DFT results

clean GaN(10-10) surface, ordered monolayer of the carboxylic acid C11H5F17O2 (R-COOH → RCOO* + H*, R = 1H,1H,2H,2H-perfluorodecyl, H* on a surface anion) by r²SCAN+rVV10 on rev-vdW-DF2 geometries (remark: not checked against measurements; a small difference, which magnifies errors) => differential reaction energy per molecule from 2.03 to 2.43 molecules/nm² (negative = favorable) -4.6 eV, differential reaction energy per molecule from 2.43 to 3.04 molecules/nm² (negative = favorable) -5.0 eV
clean molybdenum (110) surface, ordered monolayer of the phosphonic acid C7H9O3P (R-PO(OH)2 → RPO3H* + ½ H2, R = benzyl) by optB88-vdW on rev-vdW-DF2 geometries (remark: not checked against measurements; a small difference, which magnifies errors) => differential reaction energy per molecule from 3.58 to 4.09 molecules/nm² (negative = favorable) -4.4 eV, differential reaction energy per molecule from 4.09 to 4.77 molecules/nm² (negative = favorable) -2.1 eV
clean tungsten (110) surface, ordered monolayer of the carboxylic acid C8H8O2 (R-COOH → RCOO* + ½ H2, R = benzyl) by rev-vdW-DF2 (remark: not checked against measurements; a small difference, which magnifies errors) => differential reaction energy per molecule from 3.54 to 4.04 molecules/nm² (negative = favorable) -2.1 eV
bare Ir(111), ordered monolayer of the amine C4H11N (R-NH2 → RNH2*, R = butyl) by optB88-vdW on rev-vdW-DF2 geometries (remark: not checked against measurements; a thicker slab probably binds a little more strongly; a small difference, which magnifies errors) => differential reaction energy per molecule from 3.93 to 4.49 molecules/nm² (negative = favorable) -0.9 eV, differential reaction energy per molecule from 4.49 to 5.24 molecules/nm² (negative = favorable) -0.8 eV
4H-SiC(0001), with one OH on each top Si atom, ordered monolayer of the aminosilane C16H21NSi (O-H* + R-SiMe2(NMe2) → O-SiMe2R* + HNMe2, R = biphenyl-4-yl) by optB88-vdW on rev-vdW-DF2 geometries (remark: not checked against measurements; on the hexagonally stacked one of this polytype's two terraces; a small difference, which magnifies errors; at one density or more, the reference surface relaxed to a lower form) => differential reaction energy per molecule from 2.04 to 2.44 molecules/nm² (negative = favorable) 0.8 eV
clean gold (111) surface, ordered monolayer of the alkyne C6H10 (R-C≡CH → RCC* + ½ H2, R = butyl) by r²SCAN+rVV10 on rev-vdW-DF2 geometries (remark: not checked against measurements; without the herringbone reconstruction; a small difference, which magnifies errors) => differential reaction energy per molecule from 3.92 to 4.58 molecules/nm² (negative = favorable) 0.2 eV, differential reaction energy per molecule from 4.58 to 5.49 molecules/nm² (negative = favorable) 0.2 eV
bare Ru(10-10), ordered monolayer of the carboxylic acid C9H18O2 (R-COOH → RCOO* + ½ H2, R = octyl) by BEEF-vdW on rev-vdW-DF2 geometries (remark: not checked against measurements; a small difference, which magnifies errors) => differential reaction energy per molecule from 3.49 to 4.36 molecules/nm² (negative = favorable) -2.3 eV
clean niobium (110) surface, ordered monolayer of the thiol C4H10S (R-SH → RS* + ½ H2, R = butyl) by rev-vdW-DF2 (remark: not checked against measurements; a small difference, which magnifies errors) => differential reaction energy per molecule from 3.72 to 4.34 molecules/nm² (negative = favorable) -3.0 eV, differential reaction energy per molecule from 4.34 to 5.21 molecules/nm² (negative = favorable) -1.8 eV
bare α-Al2O3(0001), ordered monolayer of the carboxylic acid C12H24O2 (R-COOH → RCOO* + H*, R = undecyl, H* on a surface anion) by rev-vdW-DF2 (remark: not checked against measurements; a small difference, which magnifies errors) => differential reaction energy per molecule from 2.56 to 3.41 molecules/nm² (negative = favorable) -3.3 eV
bare β-Ga2O3(010), ordered monolayer of C6H6O (R-OH → RO* + H*, R = phenyl, H* on a surface anion) by rev-vdW-DF2 (remark: not checked against measurements; the uncoated surface has a lower, rebuilt form; a small difference, which magnifies errors) => differential reaction energy per molecule from 2.91 to 4.37 molecules/nm² (negative = favorable) -1.7 eV
bare Ag(111), ordered monolayer of the amine C4H11N (R-NH2 → RNH2*, R = butyl) by BEEF-vdW on rev-vdW-DF2 geometries (remark: not checked against measurements; a small difference, which magnifies errors; at one density or more, not every molecule is bonded to the surface) => differential reaction energy per molecule from 3.97 to 4.63 molecules/nm² (negative = favorable) 0.1 eV, differential reaction energy per molecule from 4.63 to 5.56 molecules/nm² (negative = favorable) -1.1 eV
clean tantalum (110) surface, ordered monolayer of the phosphonic acid C7H9O3P (R-PO(OH)2 → RPO3H* + ½ H2, R = benzyl) by optB88-vdW on rev-vdW-DF2 geometries (remark: not checked against measurements; a small difference, which magnifies errors) => differential reaction energy per molecule from 3.72 to 4.35 molecules/nm² (negative = favorable) -3.1 eV, differential reaction energy per molecule from 4.35 to 5.21 molecules/nm² (negative = favorable) -0.3 eV
clean wurtzite ZnO(10-10), ordered monolayer of the carboxylic acid C12H22O2 (R-COOH → RCOO* + H*, R = undec-10-enyl, H* on a surface anion) by BEEF-vdW on rev-vdW-DF2 geometries (remark: not checked against measurements; a small difference, which magnifies errors) => differential reaction energy per molecule from 2.98 to 3.98 molecules/nm² (negative = favorable) -1.4 eV, differential reaction energy per molecule from 3.98 to 4.47 molecules/nm² (negative = favorable) -3.0 eV
clean titanium (0001) surface, ordered monolayer of the thiol C10H5F17S (R-SH → RS* + ½ H2, R = 1H,1H,2H,2H-perfluorodecyl) by r²SCAN+rVV10 on rev-vdW-DF2 geometries (remark: not checked against measurements; r2SCAN+rVV10's magnetism here may be an artefact; a small difference, which magnifies errors; at one density or more, without spin, though the layer may be magnetic) => differential reaction energy per molecule from 2.25 to 2.69 molecules/nm² (negative = favorable) -3.8 eV, differential reaction energy per molecule from 2.69 to 3.37 molecules/nm² (negative = favorable) -2.7 eV
clean aluminum (111) surface, ordered monolayer of the thiol C6H5F9S (R-SH → RS* + ½ H2, R = 1H,1H,2H,2H-perfluorohexyl) by BEEF-vdW on rev-vdW-DF2 geometries (remark: not checked against measurements; a thicker slab binds a little more weakly; a small difference, which magnifies errors) => differential reaction energy per molecule from 2.42 to 2.90 molecules/nm² (negative = favorable) -1.5 eV, differential reaction energy per molecule from 2.90 to 3.63 molecules/nm² (negative = favorable) -1.9 eV
clean platinum (111) surface, ordered monolayer of the phosphonic acid C12H27O3P (R-PO(OH)2 → RPO3H* + ½ H2, R = dodecyl) by BEEF-vdW on rev-vdW-DF2 geometries (remark: not checked against measurements; a small difference, which magnifies errors; at one density or more, includes a rearrangement of the surface) => differential reaction energy per molecule from 4.28 to 5.00 molecules/nm² (negative = favorable) -0.3 eV